Calculated properties

Calculations on Ag$_3$VSe$_4$ (space group P$\bar{4}$3m) with r2SCAN+rVV10 yield a square root of the per-axis mean-square displacement (MSD) of Ag at 0 K of 0.054 angstrom, a square root of the per-axis mean-square displacement (MSD) of V at 0 K of 0.044 angstrom and a square root of the per-axis mean-square displacement (MSD) of Se at 0 K of 0.049 angstrom.
Calculations on Cu$_2$CoSnSe$_4$ (space group I$\bar{4}$2m) with r²SCAN yield a square root of the per-axis mean-square displacement (MSD) of Cu at 0 K of 0.053 angstrom, a square root of the per-axis mean-square displacement (MSD) of Co at 0 K of 0.047 angstrom, a square root of the per-axis mean-square displacement (MSD) of Sn at 0 K of 0.039 angstrom and a square root of the per-axis mean-square displacement (MSD) of Se at 0 K of 0.043 angstrom.